Simulation summary

Formula  Space group  Case  Theory  Remark  Result  measured
14H-SiC  P3m1  (10-11) surface, ending in Si over C (out of SiC), SiC (out of Si3C3), Si (out of SiC), C, Si, C, half a plane of Si2C2 and Si3C3 and, on the other side, ending in half a plane of Si2C2 over C (out of SiC), Si, Si2C2 (out of Si3C3), C, SiC, Si (out of SiC) and Si3C3  r2SCAN  -  mean E_surf 3.83 J/m^2; mean tensile surface stress τ (in-plane average) -1.0 N/m  SiC (phase not stated): mean surface energy = 2.8 J/m² (ceramic)
silver nitrate (AgNO₃)  R3c  substitutional holmium impurity at the silver site  r2SCAN with HSE06 band edges  further charges may be stable  N_unpaired (excluding 4f, q = +2) 0.00; N_unpaired (excluding 4f, q = +1) 1; N_unpaired (excluding 4f, q = 0) 2  -